Computed values

r2SCAN predicts that tetragonal TaAg2In intermetallic (P4mm) (on the lattice of ZrAg2In) has a basal-plane ρλ of 12.87 10⁻¹⁶ Ω m² and a ρλ product along [001] of 16.81 10⁻¹⁶ Ω m². HSE06 predicts that hexagonal Ta2Ru3VN6 (tantalum ruthenium vanadium nitride) (P-6m2) (remark: doubtful: it includes the strain energy of another functional's geometry) has an enthalpy of formation of 0.04 eV/atom. PBEsol predicts that LaPdGeN (P4/nmm) has a bulk modulus B of 132 GPa. PBEsol gives orthorhombic Ti2VZn intermetallic (Cmmm) a D(E) averaged from about 0.4 eV below to about 0.4 eV above EF of 1.372 states/eV per atom. PBEsol gives orthorhombic Ga3AlPAs3 (Pmm2) (-3% biaxial strain in the (001) plane) a lowest ω_opt(Γ) (< 0 if imaginary) of 64.17 cm⁻¹. PBEsol+D3(BJ) predicts that monoclinic RbAuTeSe2 (C2/c) has an enthalpy of formation of -0.38 eV/atom. HSE06 gives tetragonal AgBiF4 (silver bismuth fluoride) (I41/amd) (+0.8% biaxial strain in the (001) plane) a calculated band gap of 4.97 eV. PBEsol+U gives MgZnSn2As4 (Pc) (on the lattice of MgZnGe2As4) a calculated band gap of 0.68 eV. HSE06 predicts that orthorhombic MgZn2STe2 (Imm2) has a calculated band gap of 2.07 eV. r2SCAN gives hexagonal Ti2Ge (titanium germanide) (P-62m) a D(E) averaged from about 0.2 eV below to about 0.2 eV above EF of 0.562 states/eV per atom. r2SCAN predicts that monoclinic ScBi2S4Br (C2/m) has a CBM effective mass of 0.56 m₀. PBEsol predicts that orthorhombic Hf2Ti2CN (Cmmm) (remark: without LO-TO splitting) has a highest-frequency Γ mode without LO–TO splitting of 657 cm⁻¹. LDA gives Cu2In2SO3 (Cm) a V/N of 14.2 A^3/atom. PET-OMat-S (machine-learned potential) gives hexagonal Ti3Ru3GeSi2 (P-62m) a lowest ω_opt(Γ) (< 0 if imaginary) of 70.49 cm⁻¹. BEEF-vdW predicts that monoclinic Hf2ZrTeS4Se (Cm) has an energy of mixing ΔE_mix (reference states: Hf2ZrS5Se and Hf2ZrTe5Se, both in space group Cm) of 3.015 meV/atom. PBEsol predicts that tetragonal Au2CuAl intermetallic (P4/mmm) has a Debye temperature from elastic wave velocities of 203.0 K. PBEsol gives Pd2Tl3 (P-3m1) (-2.4% biaxial strain in the (10-10) plane) a V/N of 21.2 A^3/atom. HSE06 predicts that triclinic Sb4O7 (P-1) has a calculated Eg (direct) of 3.973 eV, a G_VRH of 37.70 GPa, an E_VRH of 88.22 GPa, a Poisson's ratio (Voigt–Reuss–Hill average) of 0.170, an aggregate compressional wave velocity VP of 3.979 km/s and an isotropic aggregate VS of 2.509 km/s. PET-OMat-S (machine-learned potential) gives KRbMg2Bi2 (P4mm) a V/N of 36.1 A^3/atom. optPBE-vdW gives ZnHg3Te4 (R3m) an enthalpy of formation of -0.15 eV/atom. HSEsol gives orthorhombic NbVN2 (niobium vanadium nitride) (Pmm2) (3 + 3 superlattice) a V/N of 9.4 A^3/atom. PET-OMat-S (machine-learned potential) predicts that monoclinic Sc4TiVPd6 intermetallic (C2/m) has a bulk modulus B of 110 GPa. PBEsol gives tetragonal BaAlGaTe4 (barium aluminum gallium telluride) (P-42m) a lowest ω_opt(Γ) (< 0 if imaginary) of 27.95 cm⁻¹. PBEsol gives rhombohedral ZnGa4P4S (R3m) a bulk modulus B of 83 GPa. PBEsol predicts that rhombohedral YInS2 (yttrium indium sulfide) (R3m) has an enthalpy of formation of -1.43 eV/atom. WC gives rhombohedral PdCuO2 (palladium copper oxide) (R-3m) a D(E) averaged from about 0.2 eV below to about 0.2 eV above EF of 0.799 states/eV per atom and an average vF of 2.985 10⁵ m/s. BEEF-vdW gives AgHg2GaTe4 (I-42m) (+1.2% biaxial strain in the (001) plane) (remark: without LO-TO splitting) a highest-frequency Γ mode without LO–TO splitting of 169 cm⁻¹. LDA (VWN) predicts that SiSn (Pmma) has a calculated band gap of 0.00 eV. SCAN predicts that monoclinic Ag2SrI4 (silver strontium iodide) (C2/m) has a calculated band gap of 2.85 eV. mTASK gives tetragonal Al3NP2 (P-4m2) (+3% uniaxial strain along [001]) a calculated band gap of 1.15 eV. r2SCAN gives Rb2Cu2SSe (Amm2) a lowest ω_opt(Γ) (< 0 if imaginary) of 31.57 cm⁻¹, an average ε∞ of 4.034 and a directionally averaged long-wavelength refractive index of 2.008. SevenNet-l3i5 (machine-learned potential) predicts that tetragonal Ir3Li intermetallic (P4/mmm) (remark: without LO-TO splitting) has a highest-frequency Γ mode without LO–TO splitting of 447 cm⁻¹.